| Crystal | Symmetry | Case | Theory | Density of states within about 0.2 eV of the Fermi level [states/eV per atom] |
|---|---|---|---|---|
| orthorhombic V2RhPt3 | Pmm2 | (1 1 0) slab, thickness t = 6.6 Å | r2SCAN | 0.971 |
| tetragonal Ti6MoCu | I4/mmm | (1 0 0) slab, thickness t = 4.3 Å | HSE06 | 0.794 |
| tetragonal ZrTiSn | P4/nmm | (1 0 1) slab, thickness t = 10.6 Å | HSE06 | 0.720 |
| Ru2PtCuAl2 | Cmmm | (010) surface, 12.6 Å film | HSE06 | 0.471 |
| V5GaAl2 | - | (100) film, about 9 Å thick ({110} on the underlying tetragonal axes), with Mg for the outermost Al | LDA | 0.928 |
| tetragonal ScTiCu4Al2 | I4_1/amd | (1 1 0) slab, thickness t = 10.7 Å | HSE06 | 0.361 |
| tetragonal ScPtAg | P4/nmm | (0 0 1) slab, thickness t = 8.7 Å | HSE06 | 0.490 |
| CaNbIr2Al | I-4m2 | - | r2SCAN | 0.767 |